Calculated properties

formula & symmetry & theory & theoretical excess of the least direct gap over the band gap, by the optimally tuned hybrid [eV] \\
\hline
Zr$_{3}$SnO$_{8}$ & #42 & an optimally tuned hybrid (PBE-based, with a spin-orbit correction) & 0.10 \\
Zn$_{3}$Hf$_{2}$O$_{7}$ & #36 & an optimally tuned hybrid (PBE-based, with a spin-orbit correction) & 0.00 \\